Calculated properties

monoclinic Rb4P2S6 in P2_1/c
functional: derived from HSE06, and from the study of self-trapping (r²SCAN+rVV10, with the carrier's self-interaction removed)
calculated band gap Eg less the depth of the STH state: 2.82 eV

pyrochlore Sr2Bi2O7
functional: BEEF-vdW, with faces that a learned potential relaxed and DFT didn't
energy of formation of a 5 nm nanocrystal based on surface slabs optimised with an ML potential instead of DFT: -1.582 eV/atom

tetragonal Cd2OSe(1 0 2) in I-42d
functional: r²SCAN
surface energy γ: 0.51 J/m²

orthorhombic silver tantalate in Pnma
functional: r²SCAN
net magnetization: 0.00 μ_B/atom